Computed values

solid Zn4(C5H9O)4(Et)4 (C5H9O has SMILES [O-]CC1CCC1), molecular crystal, sp. gr. I41/a, Z(primitive) = 2 | rev-vdW-DF2 (remark: this method missed its lab check on differences between like compounds; melting and decomposition are ignored; this method overstates metal-organics' vapor pressures, on average over tenfold; this functional's sublimation energies depend on the pseudopotentials) | log10 of the vapor pressure in Pa (25 °C): -9.0 | log10 of the vapor pressure in Pa (175 °C): -0.1 | log10 of the vapor pressure in Pa (225 °C): 1.9 | log10 of the vapor pressure in Pa (275 °C): 3.6 | sublimation temperature at a vapor pressure of 1 Torr: 505 K
wurtzite Al0.67Sc0.33N(0001) capacitor with short-circuited Pt(111) electrodes, 8 cation planes thick, ordered alloy with zigzag chains of the rarer cation, fcc Pt strained to fit the film, abrupt single-domain model, with Mo in place of the metal of the electrode's first plane at its top interface, polarized away from the top interface, at the interface that the polarization points toward | r2SCAN+rVV10 (remark: not checked against measurements; an electrode reconstructed) | areal density of contacts from the film's Al to the electrode's Pt: 10.9 per nm² | shortest length of contacts from the film's Al to the electrode's Pt: 2.51 Å | mean length of contacts from the film's Al to the electrode's Pt: 2.71 Å | areal density of contacts from the film's Sc to the electrode's Pt: 14.5 per nm² | shortest length of contacts from the film's Sc to the electrode's Pt: 2.70 Å | mean length of contacts from the film's Sc to the electrode's Pt: 3.11 Å
α-cristobalite SiO2(101) with 4.9 single silanols per nm², reaction O-WF5* + MeOH → O-WF4(OMe)* + HF (co-reactant's ligand exchange; following O-H* + WF6 → O-WF5* + HF; the grafted W is bonded to one O of the surface), 1.63 nm² cell | transition-state theory on HSE06-D3(BJ)//r2SCAN+rVV10 (remark: r2SCAN+rVV10 missed its lab check on barriers) | log10 of the rate constant of crossing the barrier in s⁻¹ (from the adsorbed state, 300 °C): 1.4 | log10 of the rate constant of crossing the barrier in s⁻¹ (from the adsorbed state, 400 °C): 2.7
4H-SiC, Be_Si-F_C, 4H polytype, charge 0, spin 1/2, on the hexagonal site of Si and the quasi-cubic site of C, about C1 symmetry, nucleus: Be with 3 C at 1.79 to 1.80 Å, part of the defect, 3.58 Å from the atom with the most spin | r2SCAN on HSE06 geometries (remark: this charge is never the stable one) | isotropic ⁹Be hyperfine coupling a: -0.33 MHz | axial ⁹Be hyperfine coupling b (A∥ = a + 2b): -0.36 MHz | quadrupole coupling eQVzz/h of ⁹Be: 2.19 MHz | net spin on the atom (in its Voronoi cell): 0.019 electrons
the aqueous reaction HCl + Sc(OH)2(NHScF(OH)(H2O))(H2O) → Sc(OH)2(NH2)(H2O) + ScFCl(OH)(H2O), undissociated molecules at 1 mol/L in pure water, no explicit solvent | PBE0-D3(BJ)/SMD//B3LYP-D4 (remark: checked against only a few measurements) | Gibbs energy of reaction at 25 °C: -109.1 kJ/mol
loss of one H atom from adsorbed CH3NNH to the Pt(111) surface, leaving CH3NN* and H* | harmonic transition-state theory on r2SCAN+rVV10//rev-vdW-DF2 (remark: the same calculation in rev-vdW-DF2 missed its lab check on barriers) | log10 of the forward rate constant in s⁻¹ (200 °C): 7.4 | log10 of the forward rate constant in s⁻¹ (300 °C): 8.3 | log10 of the forward rate constant in s⁻¹ (400 °C): 8.9 | log10 of the backward rate constant in s⁻¹ (300 °C, per site at unit coverages): 3.7 | log10 of the reaction probability per collision from the gas (300 °C): 0.0
gaseous PH2(hmds), name: (bis(trimethylsilyl)amino)phosphine | G0W0@ωB97X-D3(BJ)//ωB97X-D3(BJ) | binding energy of occupied level 7 (counted from the highest, with levels of like energy grouped): 13.4 eV | binding energy of occupied level 8 (counted from the highest, with levels of like energy grouped): 13.7 eV | binding energy of occupied level 9 (counted from the highest, with levels of like energy grouped): 14.1 eV | binding energy of occupied level 10 (counted from the highest, with levels of like energy grouped): 14.4 eV | binding energy of occupied level 11 (counted from the highest, with levels of like energy grouped): 14.7 eV | binding energy of occupied level 12 (counted from the highest, with levels of like energy grouped): 15.0 eV
polar orthorhombic (Pca21) HfO2 with Mg on 3.12% of the cation sites and Mo on 3.12% of the cation sites, stress-free, single Hf30MgMoO64 special quasirandom structure, collective polarization reversal through the nonpolar tetragonal intermediate | r2SCAN+rVV10 | volume per cation site (at the transition state): 33.20 Å³ | calculated band gap (at the transition state): 2.48 eV
diffusion of the pair of substitutional W and a vacancy on Al sites along the Σ5 (210)[001] symmetric tilt grain boundary in L12 Al3Sc | r²SCAN (remark: not checked against measurements) | migration barrier (along [001]): 1.57 eV | migration barrier (along [1-20]): 2.14 eV | migration barrier in the easiest direction minus the bulk's: -0.76 eV | migration barrier in the easiest direction minus the bulk's, plus the segregation energy: -2.09 eV
Sn-for-Si substitution near the Si4O5N2/Si(001) interface, z = 1.2 Å into a-Si4O5N2 (z = 0 at interface 2), bonding neighbors: 1 N, 3 O | TASK (remark: one site in one model; a metastable level in HSE06; includes a wider rearrangement of the stack; the same calculation in HSE06 missed its lab check) | transition level above valence band of Si (-1/-2): 0.64 eV
a-GaZnO (Ga:Zn = 2:1), Zn atom (bonded to 4 O; 3.70 Å from the defect) at an O vacancy (charge 0; the missing O was bonded to 3 Ga; nearest metals Ga at 1.4 Å, Ga at 2.2 Å, Ga at 2.8 Å, Zn at 3.3 Å and Ga at 3.3 Å) | LAK on r2SCAN geometries (remark: such values missed their lab check; a learned potential made the glass) | quadrupole coupling C_Q of ⁶⁷Zn: -16.9 MHz
MgZnO2 in space group Pmc2₁ doped to 1.3×10²¹ cm⁻³ with W on the Zn sublattice (6.25% of sites), ordered alloy, periodic array of neutral dopants, at the undoped r2SCAN lattice, site symmetry 1, no spin-orbit coupling | TASK on r2SCAN geometries (remark: not checked against measurements; another form is close in energy, and other methods may prefer it; one dopant per cell can't show mixed charge states) | number of free carriers per dopant in the host's bands: 0.00
amorphous Si3N4 functionalized with NH2 (4.3/nm²) and NH (4.3/nm²), etch step (*N)3Si(OH) + H2O(g) → (*N)2Si(OH)2 + *NH (H2O breaking the Si-N back bond, with a neighbouring group of the surface as the proton's relay), at the Si atom initially bonded to one O (1.65 Å) and three N (1.73, 1.78, 1.79 Å), 1.73 Å bond cleaved, 1.16 nm² surface cell | HSE06-D3(BJ)//r2SCAN+rVV10 (remark: not checked against measurements; one patch of a glass that a learned potential made; one site of one small amorphous model; the surface is metastable, as it has a lower form) | adsorption energy before reaction (negative if bound): -0.81 eV | reaction energy (from the separated reactants to the product, at the best site found): -1.61 eV
amorphous-phase Al2O3 with a clean, unfunctionalized surface, etch step *AlBr2 + HBr(g) → *AlBr2-Br + H (on 1 Br) (HBr splitting its H-Br bond; once the site has reacted with 2 HBr), initial-state d(Al–O) = 1.70, 1.78, 1.83 Å, d(Al–Br) = 2.29 Å, 1.11 nm² surface cell | r2SCAN+rVV10 (remark: one patch of a glass that a learned potential made; the path only exchanges a proton, and ends with the molecule whole; the reference surface relaxed to a lower form; the site starts with other ligands than the equation's) | change in the cell's outward dipole (at the transition state, from the surface before the step): -0.11 e Å
reaction Ir(hfac)(CO)2(g) + HCOOH(g) → Ir(s) + 2 CF3CHO(g) + 4 CO(g) + 1/2 H2(g), hfac: hexafluoroacetylacetonate | rev-vdW-DF2 (remark: this method missed its lab check, putting depositions too far uphill) | electronic reaction energy: 4.47 eV | reaction free energy with each gas at 1 bar (200 °C): 0.52 eV | reaction free energy with each gas at 1 bar (300 °C): -0.21 eV | reaction free energy with each gas at 1 bar (400 °C): -0.93 eV
splitting of surface-bound H2O2 into 2 surface-bound OH fragments on the (111) face of rhodium already carrying 3.0 PF3 per square nanometer, surface cell area 1.01 nm² | harmonic transition-state theory on optB88-vdW//rev-vdW-DF2 (remark: the same calculation in rev-vdW-DF2 missed its lab check on clean surfaces' barriers) | log10 of the forward rate constant in s⁻¹ (200 °C): 11.4 | log10 of the forward rate constant in s⁻¹ (300 °C): 11.5 | log10 of the forward rate constant in s⁻¹ (400 °C): 11.6 | log10 of the backward rate constant in s⁻¹ (300 °C, per site at unit coverages): -12.2
hydroxylated monoclinic ZrO2(-111), with 4.5 bridging OH per nm², surface Zr atom (bonded to 6 O; 1.3 Å below the adsorbate-free surface's top heavy atom) beside the adsorbed product of the step O-H* + (O)2Zr(C5H5)(NMe2)* → (O)3Zr(C5H5)* + HNMe2 (earlier: ZrCp(NMe2)3 binds at O-H and loses NMe2 as HNMe2, then the grafted group loses NMe2 as HNMe2 to another O-H), coverage 0.75 per nm² | r2SCAN ΔSCF on r2SCAN+rVV10 geometries (remark: its lab check passed, but had no case like this; the product may have lower forms; less sure for a transition metal in a compound) | core-level Zr 3d5/2 binding-energy shift (relative to the substrate's own line): -0.07 eV | initial-state part of the Zr 3d5/2 shift (relative to the substrate's own line): -0.19 eV | final-state (screening) part of the Zr 3d5/2 shift (relative to the substrate's own line): 0.12 eV
gaseous Cr(CO)4(N2), name: tetracarbonyl(dinitrogen)chromium | ωB97X-D3(BJ) | shortest Cr-C distance (center to ligand): 1.837 Å | longest Cr-C distance (center to ligand): 1.913 Å | Cr-N distance (center to ligand): 2.016 Å | smallest C-Cr-C angle: 88 degrees | largest C-Cr-C angle: 175 degrees | smallest C-Cr-N angle: 92 degrees
vacancy-compensated Ba-doped Pca2₁ Hf0.75Zr0.25O2, Ba on 6.25% of cation sites and vacancies on 3.12% of O sites, zero external stress, one Hf23Zr7Ba2O62 SQS supercell, one domain, index 1 for the long axis and 3 for the polar axis, pointing along P relative to fluorite | HSE06 (remark: not checked against measurements) | piezoelectric constant e33: -1.39 C/m² | piezoelectric constant e31: -1.87 C/m² | piezoelectric constant e32: -1.89 C/m² | piezoelectric constant e15: -0.50 C/m² | piezoelectric constant e24: 0.36 C/m²
MoI4* + Si* → MoI3* + SiI* on tetragonal MoSi2(110) with mixed Mo/Si termination | r2SCAN+rVV10//rev-vdW-DF2 (remark: this method puts whole depositions too far uphill) | reaction energy (each species adsorbed separately): 0.93 eV
amorphous Ga2O3, O atom (bonded to 3 Ga; 3.92 Å from the defect) at an O vacancy holding two H (charge +2; as one H on metal and a hydroxyl; the missing O was bonded to 3 Ga; nearest metals Ga at 1.8 Å, Ga at 1.9 Å, Ga at 2.3 Å, Ga at 3.0 Å and Ga at 3.7 Å) | r²SCAN (remark: not checked against measurements; a learned potential made the glass; without the cell's charged background, about 0.2 eV higher per unit of positive charge; with the core hole its sign may differ) | initial-state O 1s binding-energy shift (relative to its element's mean in the defect-free film): 0.78 eV | initial-state O 1s binding-energy shift (relative to the same atom without the defect): 0.32 eV
bixbyite Y2O3, Cu_Y, charge -1, spin 1/2, on the Y site with 6 O at a mean 2.28 Å, about C1 symmetry, nucleus: Y with 6 O at 2.24 to 2.33 Å, 3.57 Å from the atom with the most spin | r2SCAN on HSE06 geometries (remark: hardly checked against measurements for such a metal; the isotropic part lacks core polarization) | isotropic ⁸⁹Y hyperfine coupling a: -1.42 MHz | axial ⁸⁹Y hyperfine coupling b (A∥ = a + 2b): -0.26 MHz
W in #229, ordered substitutional alloy with La occupying 1/16 of the W sites, neutral W15La supercell, space group Pm-3m, uniaxial tension along [100], transverse stresses relaxed | r²SCAN | true tensile stress (at 15% tensile strain): 24.3 GPa
hydroxylated (-111) face of monoclinic-phase HfO2 bearing 2.3 terminal and 2.3 bridging OH groups per square nanometer, C atom (in C4H13N2OSn; bonded to 3 H and N; one of 4 alike) of the adsorbed product of the step O-Sn(NMe2)3* + H2O → O-Sn(NMe2)2(OH)* + HNMe2 (earlier: Sn(NMe2)4 binds at O-H and loses NMe2 as HNMe2), adsorbed at a surface density of 0.76 × 10¹⁴ per cm² | r2SCAN on r2SCAN+rVV10 geometries (remark: the product may have lower forms) | Bader charge of C (ground state): 0.47 e | Bader charge of C (with the core hole, counting its charge): -0.74 e | adsorbate's gain of Bader electrons with the core hole (which overstates the charge transfer): 0.14 | range of the initial-state C 1s shifts over the like atoms (highest less lowest): 0.34 eV